DFT results

According to r2SCAN + Boltzmann transport with a constant relaxation time, MnP-type NiSi (Pnma, no. 62) (r²SCAN geometry, b < a < c setting) (remark: this method missed its lab check on Hall coefficients for a constant mean free path) has an ordinary weak-field Hall coefficient at 295 K (negative if electron-like) (field along a) of 1.02 ×10⁻¹⁰ m³/C, an ordinary weak-field Hall coefficient at 295 K (negative if electron-like) (field along b) of -2.97 ×10⁻¹⁰ m³/C, an ordinary weak-field Hall coefficient at 295 K (negative if electron-like) (field along c) of 1.23 ×10⁻¹⁰ m³/C and an ordinary weak-field Hall coefficient at 295 K (negative if electron-like) (averaged over directions) of -0.240 ×10⁻¹⁰ m³/C. At the r2SCAN + Boltzmann transport with a constant relaxation time level, tetragonal H₂Hf (r²SCAN geometry) (remark: this method missed its lab check on Hall coefficients for a constant mean free path) shows an ordinary weak-field Hall coefficient at 295 K (negative if electron-like) (field along a) of -5.33 ×10⁻¹⁰ m³/C, an ordinary weak-field Hall coefficient at 295 K (negative if electron-like) (field along c) of -11.3 ×10⁻¹⁰ m³/C and an ordinary weak-field Hall coefficient at 295 K (negative if electron-like) (averaged over directions) of -7.30 ×10⁻¹⁰ m³/C. At the LAK + Boltzmann transport with a constant relaxation time level, AuTl₂ (I4/mcm, no. 140) (r²SCAN geometry) (remark: the same calculation in r2SCAN missed its lab check on Hall coefficients for a constant mean free path) shows an ordinary weak-field Hall coefficient at 295 K (negative if electron-like) (field along a) of -4.30 ×10⁻¹⁰ m³/C, an ordinary weak-field Hall coefficient at 295 K (negative if electron-like) (field along c) of -0.828 ×10⁻¹⁰ m³/C and an ordinary weak-field Hall coefficient at 295 K (negative if electron-like) (averaged over directions) of -3.14 ×10⁻¹⁰ m³/C. At the PBEsol + Boltzmann transport with a constant relaxation time level, MAX-phase CGeV₂ (r²SCAN geometry) (remark: the same calculation in r2SCAN missed its lab check on Hall coefficients for a constant mean free path; the mean Hall coefficient's sign depends on the scattering that is assumed) shows an ordinary weak-field Hall coefficient at 295 K (negative if electron-like) (field along a) of -1.21 ×10⁻¹⁰ m³/C, an ordinary weak-field Hall coefficient at 295 K (negative if electron-like) (field along c) of -0.221 ×10⁻¹⁰ m³/C and an ordinary weak-field Hall coefficient at 295 K (negative if electron-like) (averaged over directions) of -0.883 ×10⁻¹⁰ m³/C. At the PBEsol + Boltzmann transport with a constant mean free path level, hexagonal BaS₃Ti (P6₃/mmc, no. 194) (r²SCAN geometry) (remark: the same calculation in r2SCAN missed its lab check; its Fermi surface is small, so slight doping could change this greatly; it has a gap, or nearly one, in some functional, so may be no metal; a component's sign depends on the scattering that is assumed; may not be converged) shows an ordinary weak-field Hall coefficient at 295 K (negative if electron-like) (field along a) of -70.5 ×10⁻¹⁰ m³/C, an ordinary weak-field Hall coefficient at 295 K (negative if electron-like) (field along c) of 128 ×10⁻¹⁰ m³/C and an ordinary weak-field Hall coefficient at 295 K (negative if electron-like) (averaged over directions) of -4.19 ×10⁻¹⁰ m³/C. According to r2SCAN + spin-orbit coupling + Boltzmann transport with a constant mean free path, Cs₂Cu₅Se₄ (Cmcm, no. 63) (at the r2SCAN equilibrium geometry, lattice constants ordered a < c < b) (remark: the same calculation in r2SCAN missed its lab check; a component's sign depends on the scattering that is assumed; so anisotropic that a polycrystal's value can lie far from the mean; numerically unsure, as it hardly conducts in one direction) has an ordinary weak-field Hall coefficient at 295 K (negative if electron-like) (field along a) of 151 ×10⁻¹⁰ m³/C, an ordinary weak-field Hall coefficient at 295 K (negative if electron-like) (field along b) of 14.9 ×10⁻¹⁰ m³/C, an ordinary weak-field Hall coefficient at 295 K (negative if electron-like) (field along c) of 14.5 ×10⁻¹⁰ m³/C and an ordinary weak-field Hall coefficient at 295 K (negative if electron-like) (averaged over directions) of 60.2 ×10⁻¹⁰ m³/C. At the HSE06 + Boltzmann transport with a constant mean free path level, Y3WB7 (Cmcm) (r2SCAN structure, axes a < c < b) (remark: the same calculation in r2SCAN missed its lab check) shows an ordinary weak-field Hall coefficient at 295 K (negative if electron-like) (field along a) of -34.4 ×10⁻¹⁰ m³/C, an ordinary weak-field Hall coefficient at 295 K (negative if electron-like) (field along b) of -71.3 ×10⁻¹⁰ m³/C, an ordinary weak-field Hall coefficient at 295 K (negative if electron-like) (field along c) of -8.92 ×10⁻¹⁰ m³/C and an ordinary weak-field Hall coefficient at 295 K (negative if electron-like) (averaged over directions) of -38.2 ×10⁻¹⁰ m³/C. At the HSE06 + Boltzmann transport with a constant relaxation time level, ε-InNi (r²SCAN geometry) (remark: the same calculation in r2SCAN missed its lab check on Hall coefficients for a constant mean free path; so anisotropic that a polycrystal's value can lie far from the mean) shows an ordinary weak-field Hall coefficient at 295 K (negative if electron-like) (field along a) of 1.64 ×10⁻¹⁰ m³/C, an ordinary weak-field Hall coefficient at 295 K (negative if electron-like) (field along c) of -4.59 ×10⁻¹⁰ m³/C and an ordinary weak-field Hall coefficient at 295 K (negative if electron-like) (averaged over directions) of -0.436 ×10⁻¹⁰ m³/C. According to r2SCAN + Boltzmann transport with a constant relaxation time, W2B (I4/mcm) (r2SCAN structure) (remark: this method missed its lab check on Hall coefficients for a constant mean free path; the lattice has imaginary phonons at 295 K in one or more functionals) has an ordinary weak-field Hall coefficient at 295 K (negative if electron-like) (field along a) of -2.97 ×10⁻¹⁰ m³/C, an ordinary weak-field Hall coefficient at 295 K (negative if electron-like) (field along c) of -2.27 ×10⁻¹⁰ m³/C and an ordinary weak-field Hall coefficient at 295 K (negative if electron-like) (averaged over directions) of -2.74 ×10⁻¹⁰ m³/C. According to HSE06 + Boltzmann transport with a constant mean free path, Cu₄InMg (F4̄3m, no. 216) (r²SCAN geometry) (remark: the same calculation in r2SCAN missed its lab check; the mean Hall coefficient's sign depends on the scattering that is assumed) has an ordinary weak-field Hall coefficient at 295 K (negative if electron-like) of 0.815 ×10⁻¹⁰ m³/C. At the PBEsol + Boltzmann transport with electron-phonon scattering level, cubic NZr (remark: the same calculation in r2SCAN missed its lab check on Hall coefficients for a constant mean free path) shows an ordinary weak-field Hall coefficient at 295 K (negative if electron-like) of -1.34 ×10⁻¹⁰ m³/C and a phonon-limited Hall mobility at 295 K of 12 cm²/(V s). At the HSE06 + Boltzmann transport with a constant relaxation time level, GeLi₂Zn (P6₃/mmc, no. 194) (r²SCAN geometry) (remark: the same calculation in r2SCAN missed its lab check on Hall coefficients for a constant mean free path; so anisotropic that a polycrystal's value can lie far from the mean) shows an ordinary weak-field Hall coefficient at 295 K (negative if electron-like) (field along a) of -37.3 ×10⁻¹⁰ m³/C, an ordinary weak-field Hall coefficient at 295 K (negative if electron-like) (field along c) of 9.11 ×10⁻¹⁰ m³/C and an ordinary weak-field Hall coefficient at 295 K (negative if electron-like) (averaged over directions) of -21.8 ×10⁻¹⁰ m³/C. According to HSE06 + Boltzmann transport with a constant mean free path, LaPt₂Si₂ (P4/nmm, no. 129) (r²SCAN geometry) (remark: the same calculation in r2SCAN missed its lab check; the mean Hall coefficient's sign depends on the scattering that is assumed; so anisotropic that a polycrystal's value can lie far from the mean) has an ordinary weak-field Hall coefficient at 295 K (negative if electron-like) (field along a) of -0.863 ×10⁻¹⁰ m³/C, an ordinary weak-field Hall coefficient at 295 K (negative if electron-like) (field along c) of 0.622 ×10⁻¹⁰ m³/C and an ordinary weak-field Hall coefficient at 295 K (negative if electron-like) (averaged over directions) of -0.368 ×10⁻¹⁰ m³/C. According to PBEsol + Boltzmann transport with a constant relaxation time, cubic RhSi (P2₁3, no. 198) (r²SCAN geometry) (remark: the same calculation in r2SCAN missed its lab check on Hall coefficients for a constant mean free path; the mean Hall coefficient's sign depends on the scattering that is assumed) has an ordinary weak-field Hall coefficient at 295 K (negative if electron-like) of -41.3 ×10⁻¹⁰ m³/C. At the r2SCAN + Boltzmann transport with a constant mean free path level, Ge₂LaRh (Cmcm, no. 63) (relaxed using the r2SCAN functional, c the shortest axis and b the longest) (remark: this method missed its lab check; a component's sign depends on the scattering that is assumed; so anisotropic that a polycrystal's value can lie far from the mean) shows an ordinary weak-field Hall coefficient at 295 K (negative if electron-like) (field along a) of 4.24 ×10⁻¹⁰ m³/C, an ordinary weak-field Hall coefficient at 295 K (negative if electron-like) (field along b) of -0.281 ×10⁻¹⁰ m³/C, an ordinary weak-field Hall coefficient at 295 K (negative if electron-like) (field along c) of 1.55 ×10⁻¹⁰ m³/C and an ordinary weak-field Hall coefficient at 295 K (negative if electron-like) (averaged over directions) of 1.84 ×10⁻¹⁰ m³/C. According to HSE06 + Boltzmann transport with a constant relaxation time, B₃CoV (Cmcm, no. 63) (relaxed using the r2SCAN functional, c the shortest axis and b the longest) (remark: the same calculation in r2SCAN missed its lab check on Hall coefficients for a constant mean free path; the mean Hall coefficient's sign depends on the scattering that is assumed; so anisotropic that a polycrystal's value can lie far from the mean) has an ordinary weak-field Hall coefficient at 295 K (negative if electron-like) (field along a) of -0.327 ×10⁻¹⁰ m³/C, an ordinary weak-field Hall coefficient at 295 K (negative if electron-like) (field along b) of -0.637 ×10⁻¹⁰ m³/C, an ordinary weak-field Hall coefficient at 295 K (negative if electron-like) (field along c) of 3.32 ×10⁻¹⁰ m³/C and an ordinary weak-field Hall coefficient at 295 K (negative if electron-like) (averaged over directions) of 0.785 ×10⁻¹⁰ m³/C. According to LAK + Boltzmann transport with a constant relaxation time, LiNi₂P₂ (I4/mmm, no. 139) (r²SCAN geometry) (remark: the same calculation in r2SCAN missed its lab check on Hall coefficients for a constant mean free path; a component's sign depends on the scattering that is assumed) has an ordinary weak-field Hall coefficient at 295 K (negative if electron-like) (field along a) of -1.61 ×10⁻¹⁰ m³/C, an ordinary weak-field Hall coefficient at 295 K (negative if electron-like) (field along c) of -0.197 ×10⁻¹⁰ m³/C and an ordinary weak-field Hall coefficient at 295 K (negative if electron-like) (averaged over directions) of -1.14 ×10⁻¹⁰ m³/C. At the HSE06 + Boltzmann transport with a constant mean free path level, HfNi₃ (P6₃/mmc, no. 194) (r²SCAN geometry) (remark: the same calculation in r2SCAN missed its lab check; the mean Hall coefficient's sign depends on the scattering that is assumed; so anisotropic that a polycrystal's value can lie far from the mean) shows an ordinary weak-field Hall coefficient at 295 K (negative if electron-like) (field along a) of -5.60 ×10⁻¹⁰ m³/C, an ordinary weak-field Hall coefficient at 295 K (negative if electron-like) (field along c) of 9.62 ×10⁻¹⁰ m³/C and an ordinary weak-field Hall coefficient at 295 K (negative if electron-like) (averaged over directions) of -0.527 ×10⁻¹⁰ m³/C. According to HSE06 + Boltzmann transport with a constant mean free path, Li₃Sn₄Zn₂ (P6₃/mmc, no. 194) (r²SCAN geometry) (remark: the same calculation in r2SCAN missed its lab check) has an ordinary weak-field Hall coefficient at 295 K (negative if electron-like) (field along a) of 11.7 ×10⁻¹⁰ m³/C, an ordinary weak-field Hall coefficient at 295 K (negative if electron-like) (field along c) of 13.7 ×10⁻¹⁰ m³/C and an ordinary weak-field Hall coefficient at 295 K (negative if electron-like) (averaged over directions) of 12.4 ×10⁻¹⁰ m³/C. At the r2SCAN + Boltzmann transport with a constant relaxation time level, fluorite-type CoSi₂ (r²SCAN geometry) (remark: this method missed its lab check on Hall coefficients for a constant mean free path) shows an ordinary weak-field Hall coefficient at 295 K (negative if electron-like) of 2.33 ×10⁻¹⁰ m³/C. At the r2SCAN + Boltzmann transport with a constant mean free path level, C11b Ni₂Ta (r²SCAN geometry) (remark: this method missed its lab check; the lattice has imaginary phonons at 295 K in one or more functionals) shows an ordinary weak-field Hall coefficient at 295 K (negative if electron-like) (field along a) of 0.796 ×10⁻¹⁰ m³/C, an ordinary weak-field Hall coefficient at 295 K (negative if electron-like) (field along c) of 1.27 ×10⁻¹⁰ m³/C and an ordinary weak-field Hall coefficient at 295 K (negative if electron-like) (averaged over directions) of 0.954 ×10⁻¹⁰ m³/C. At the r2SCAN + Boltzmann transport with a constant mean free path level, Ca3Al2Ge2 (Immm) (r2SCAN structure, axes a < b < c) (remark: this method missed its lab check; a component's sign depends on the scattering that is assumed; so anisotropic that a polycrystal's value can lie far from the mean) shows an ordinary weak-field Hall coefficient at 295 K (negative if electron-like) (field along a) of 2.42 ×10⁻¹⁰ m³/C, an ordinary weak-field Hall coefficient at 295 K (negative if electron-like) (field along b) of 0.487 ×10⁻¹⁰ m³/C, an ordinary weak-field Hall coefficient at 295 K (negative if electron-like) (field along c) of 4.40 ×10⁻¹⁰ m³/C and an ordinary weak-field Hall coefficient at 295 K (negative if electron-like) (averaged over directions) of 2.43 ×10⁻¹⁰ m³/C. At the LAK + Boltzmann transport with a constant mean free path level, Ni₂Sc₂Sn (P4/mbm, no. 127) (r²SCAN geometry) (remark: the same calculation in r2SCAN missed its lab check; the mean Hall coefficient's sign depends on the scattering that is assumed; so anisotropic that a polycrystal's value can lie far from the mean) shows an ordinary weak-field Hall coefficient at 295 K (negative if electron-like) (field along a) of -0.284 ×10⁻¹⁰ m³/C, an ordinary weak-field Hall coefficient at 295 K (negative if electron-like) (field along c) of -7.29 ×10⁻¹⁰ m³/C and an ordinary weak-field Hall coefficient at 295 K (negative if electron-like) (averaged over directions) of -2.62 ×10⁻¹⁰ m³/C. At the HSE06 + Boltzmann transport with a constant mean free path level, NiAs-type PdSb (r²SCAN geometry) (remark: the same calculation in r2SCAN missed its lab check) shows an ordinary weak-field Hall coefficient at 295 K (negative if electron-like) (field along a) of -0.404 ×10⁻¹⁰ m³/C, an ordinary weak-field Hall coefficient at 295 K (negative if electron-like) (field along c) of -2.06 ×10⁻¹⁰ m³/C and an ordinary weak-field Hall coefficient at 295 K (negative if electron-like) (averaged over directions) of -0.954 ×10⁻¹⁰ m³/C. At the HSE06 + Boltzmann transport with a constant relaxation time level, Be₁₂Pd (I4/mmm, no. 139) (r²SCAN geometry) (remark: the same calculation in r2SCAN missed its lab check on Hall coefficients for a constant mean free path; a component's sign depends on the scattering that is assumed) shows an ordinary weak-field Hall coefficient at 295 K (negative if electron-like) (field along a) of 7.31 ×10⁻¹⁰ m³/C, an ordinary weak-field Hall coefficient at 295 K (negative if electron-like) (field along c) of 4.28 ×10⁻¹⁰ m³/C and an ordinary weak-field Hall coefficient at 295 K (negative if electron-like) (averaged over directions) of 6.30 ×10⁻¹⁰ m³/C. At the PBEsol + Boltzmann transport with a constant mean free path level, Co₆Ge₆Hf (P6/mmm, no. 191) (r²SCAN geometry) (remark: the same calculation in r2SCAN missed its lab check; so anisotropic that a polycrystal's value can lie far from the mean) shows an ordinary weak-field Hall coefficient at 295 K (negative if electron-like) (field along a) of 0.517 ×10⁻¹⁰ m³/C, an ordinary weak-field Hall coefficient at 295 K (negative if electron-like) (field along c) of 5.05 ×10⁻¹⁰ m³/C and an ordinary weak-field Hall coefficient at 295 K (negative if electron-like) (averaged over directions) of 2.03 ×10⁻¹⁰ m³/C. According to PBEsol + Boltzmann transport with a constant mean free path, AsLaNiO (P4/nmm, no. 129) (r²SCAN geometry) (remark: the same calculation in r2SCAN missed its lab check; the mean Hall coefficient's sign depends on the scattering that is assumed; so anisotropic that a polycrystal's value can lie far from the mean; numerically unsure, as it hardly conducts in one direction) has an ordinary weak-field Hall coefficient at 295 K (negative if electron-like) (field along a) of 0.664 ×10⁻¹⁰ m³/C, an ordinary weak-field Hall coefficient at 295 K (negative if electron-like) (field along c) of -0.929 ×10⁻¹⁰ m³/C and an ordinary weak-field Hall coefficient at 295 K (negative if electron-like) (averaged over directions) of 0.133 ×10⁻¹⁰ m³/C. At the HSE06 + Boltzmann transport with a constant mean free path level, IrTa (Pmma, no. 51) (crystal structure from r²SCAN, cell edges b, c, a in order of increasing length) (remark: the same calculation in r2SCAN missed its lab check; a component's sign depends on the scattering that is assumed) shows an ordinary weak-field Hall coefficient at 295 K (negative if electron-like) (field along a) of -0.330 ×10⁻¹⁰ m³/C, an ordinary weak-field Hall coefficient at 295 K (negative if electron-like) (field along b) of 0.190 ×10⁻¹⁰ m³/C, an ordinary weak-field Hall coefficient at 295 K (negative if electron-like) (field along c) of 0.744 ×10⁻¹⁰ m³/C and an ordinary weak-field Hall coefficient at 295 K (negative if electron-like) (averaged over directions) of 0.202 ×10⁻¹⁰ m³/C. According to LAK + Boltzmann transport with a constant mean free path, AgLuSn (P6₃mc, no. 186) (r²SCAN geometry) (remark: the same calculation in r2SCAN missed its lab check; the mean Hall coefficient's sign depends on the scattering that is assumed; so anisotropic that a polycrystal's value can lie far from the mean) has an ordinary weak-field Hall coefficient at 295 K (negative if electron-like) (field along a) of -18.4 ×10⁻¹⁰ m³/C, an ordinary weak-field Hall coefficient at 295 K (negative if electron-like) (field along c) of 0.323 ×10⁻¹⁰ m³/C and an ordinary weak-field Hall coefficient at 295 K (negative if electron-like) (averaged over directions) of -12.2 ×10⁻¹⁰ m³/C. At the r2SCAN + spin-orbit coupling + Boltzmann transport with a constant relaxation time level, P₃Pd₃Sr₂ (Immm, no. 71) (r²SCAN geometry, a < b < c setting) (remark: the same calculation in r2SCAN missed its lab check on Hall coefficients for a constant mean free path; a component's sign depends on the scattering that is assumed; so anisotropic that a polycrystal's value can lie far from the mean) shows an ordinary weak-field Hall coefficient at 295 K (negative if electron-like) (field along a) of -3.52 ×10⁻¹⁰ m³/C, an ordinary weak-field Hall coefficient at 295 K (negative if electron-like) (field along b) of 6.04 ×10⁻¹⁰ m³/C, an ordinary weak-field Hall coefficient at 295 K (negative if electron-like) (field along c) of 0.611 ×10⁻¹⁰ m³/C and an ordinary weak-field Hall coefficient at 295 K (negative if electron-like) (averaged over directions) of 1.04 ×10⁻¹⁰ m³/C. At the r2SCAN + spin-orbit coupling + Boltzmann transport with a constant mean free path level, L12 LuPt3 (Pm-3m) (r2SCAN structure) (remark: the same calculation in r2SCAN missed its lab check) shows an ordinary weak-field Hall coefficient at 295 K (negative if electron-like) of 2.74 ×10⁻¹⁰ m³/C. At the LAK + Boltzmann transport with a constant relaxation time level, LaAuSb2 (P4/nmm) (r2SCAN structure) (remark: the same calculation in r2SCAN missed its lab check on Hall coefficients for a constant mean free path; without dispersion, so weakly bound layers or chains may lie too far apart; the mean Hall coefficient's sign depends on the scattering that is assumed; so anisotropic that a polycrystal's value can lie far from the mean) shows an ordinary weak-field Hall coefficient at 295 K (negative if electron-like) (field along a) of -11.9 ×10⁻¹⁰ m³/C, an ordinary weak-field Hall coefficient at 295 K (negative if electron-like) (field along c) of 0.938 ×10⁻¹⁰ m³/C and an ordinary weak-field Hall coefficient at 295 K (negative if electron-like) (averaged over directions) of -7.64 ×10⁻¹⁰ m³/C.